HSE06 run on ordered GaP0.8Sb0.2 (Imm2), biaxially strained by -0.5% in the (100) plane finished: computed min. direct gap = 1.404 eV, total energy per atom referenced to zero strain = 0.604 meV/atom, ⟨σ_∥⟩ (tension positive) = -0.893 GPa